First-principles data

Ta2WO6 (P42/mnm, tetragonal) / PET-OMat-S (machine-learned potential) (remark: doubtful: it relaxed to a cell whose proportions differ from the given one's by over 8%) / average volume per atom: 12 A^3/atom
PtNi2CuAl4 (P4mm, tetragonal), (110) face, 10.3 Å film / hybrid DFT (HSE06) / calculated bandgap: 0.0 eV
1T-TiS2 (P-3m1), sheet, 1 layer / DFT-LDA (remark: doubtful) / work function Φ: 6.0 eV
InAsS (P21/m), Cd substituting for In, 1 in 8 / DFT (PBEsol) / calculated electronic gap between occupied and empty levels: 0.000 eV
Ag2HgSiSe4 (I-42m, tetragonal), (100) face, 14.6 Å film / PET-MAD-S 1.6 (machine-learned potential) / E_surf: 0.4 J m-2
WRh3 (P63/mmc, hexagonal) / DFT (PBEsol) / density of states within about 0.4 eV of the Fermi energy: 0.698 states/eV per atom
InGa2NAs2 (Imm2), Si substituting for Ga (next to 4 As), 10% Si / DFT (r2SCAN) / density of states within about 0.4 eV of the Fermi energy: 0.119 states/eV per atom
Ba2MgAl7 (P-4m2, tetragonal), Mg-site Pb, 1 in 4 / DFT (r2SCAN) / substitutional energy: 0.0 eV
La2Sc (R32, rhombohedral), (10-10) face, 5.3 Å film / hybrid DFT (HSE06) (remark: doubtful: it includes the strain energy of another functional's geometry) / E_surf: 0.8 J m-2
Ta3Nb5C6Si2 (P3m1), W substituting for Ta (site 3 of 3), 16.7% W / DFT (r2SCAN) / lattice parameter a: 3.188 Å / c lattice constant: 22.65 Å / average bond length at the dopant site (3 nearest neighbors): 2.153 Å / volumetric strain based on volume per atom: -0.409 %
TaWRu6 (P4/mmm, tetragonal), neutral Ta vacancy, 32-atom cell / DFT (r2SCAN) / density of states within about 0.4 eV of the Fermi energy: 1.090 states/eV per atom
In2Al2P3As (Cm, monoclinic), neutral Al vacancy (next to 1 As and 3 P), 32-atom cell / DFT (r2SCAN) / mean outward relaxation of the nearest neighbours around the defect: -0.574 Å / largest host-atom relaxation distance: 2.166 Å
V4Pd (Fmmm, orthorhombic), (100) face, 6.1 Å film / WC / density of states within about 0.2 eV of the Fermi energy: 1.100 states/eV per atom / degree of spin polarisation around EF: 12.25 % / highest spin moment of any atom: 1.618 μB
EuC2 (I4/mmm) / SCAN+rVV10 / density of states within about 0.2 eV of the Fermi energy: 1.617 states/eV per atom / avg. Fermi velocity vF: 0.886 10⁵ m/s / degree of spin polarisation around EF: 93.38 % / highest spin moment of any atom: 6.445 μB
Fr2CrSe2 (Ibam, orthorhombic), Cr-site In, 1 in 6 / DFT (r2SCAN) (remark: doubtful: it includes the strain energy of another functional's geometry) / substitutional energy: -0.3 eV
Mg5STeSe3 (Cm) / hybrid DFT (HSE06) / calculated bandgap: 2.8 eV
Ra2SrPo3 (P-3m1, trigonal), (10-10) face, 13.1 Å film / DFT (r2SCAN) (remark: doubtful: the cell's symmetry or starting geometry may have kept it from a lower structure) / E_surf: 0.7 J m-2
Cs2GeBr4ClI (I4mm, tetragonal) / DFT-LDA / average electron effective mass: 0.32 m₀
HfTi2Si2 (P4/mbm), (101) surface, 7.5 Å film / r²SCAN+SOC / density of states within about 0.2 eV of the Fermi energy: 0.854 states/eV per atom
InGa5P3As3 (P3m1, trigonal), In-site Zn, 1 in 4 / hybrid DFT (HSE06) (remark: doubtful) / total spin moment per cell: 0.000 μB / highest spin moment of any atom: 0.000 μB
CdSn3Zn2O6 (Pm, monoclinic), neutral interstitial Cd, 24-atom cell / rVV10 / calculated largest Eg near the Fermi energy: 0.227 eV / calculated electronic gap between occupied and empty levels: 0.227 eV
K2NaTlI4 (P2/m) / hybrid DFT (HSE06) / calculated largest Eg near the Fermi energy: 4.146 eV / calculated electronic gap between occupied and empty levels: 4.146 eV
SrCa3Rh (P-1), (001) surface, 14.1 Å film / hybrid DFT (HSE06) (remark: doubtful: it includes the strain energy of another functional's geometry) / E_surf: 0.4 J m-2
Ba4Ta2O9 (P63/m, hexagonal), O-site P (4-fold site), 1 in 18 / vdW-DF2 / calculated largest Eg near the Fermi energy: 1.954 eV / calculated electronic gap between occupied and empty levels: 0.455 eV
Mg3Hf2TiN6 (C2/m, monoclinic), (100) face, 13.2 Å film / r²SCAN+D3(BJ)+SOC / IP: 4.1 eV
Bi2InS4I (C2/m, monoclinic), S-site Cl (next to 1 Bi and 2 In), 1 in 24 / r²SCAN+rVV10 (remark: doubtful: it includes the strain energy of another functional's geometry) / substitutional energy: 0.2 eV
Na2CdSnTe4 (I-4, tetragonal), Sn-site Pb, 1 in 4 / hybrid DFT (HSE06) / calculated largest Eg near the Fermi energy: 1.420 eV / calculated electronic gap between occupied and empty levels: 1.420 eV
Sn2S3Te, sheet / N12 / IP: 5.8 eV
NbMo7 (R-3m, rhombohedral), neutral Nb-on-Mo antisite (site 1 of 3), 32-atom cell, Nb-rich / vdW-DF-C09 (remark: doubtful: it includes the strain energy of another functional's geometry) / ΔEf: -0.4 eV
FeBi2HfO6 (P21/c, monoclinic), Bi-site Sn, 1 in 8 / revPBE0 (remark: doubtful: the result may owe much to the strain of another method's geometry) / calculated largest Eg near the Fermi energy: 1.237 eV / calculated electronic gap between occupied and empty levels: 1.237 eV
Mg6CrMnO8 (P4/mmm, tetragonal), neutral interstitial O, 32-atom cell / OFR2 / density of states within about 0.4 eV of the Fermi energy: 0.052 states/eV per atom / degree of spin polarisation around EF: 92.67 % / total spin moment per cell: 16 μB / highest spin moment of any atom: 4.357 μB
Sr2AsCl (R-3m, rhombohedral), (11-20) face, 4.5 Å film / HISS / calculated bandgap: 1.9 eV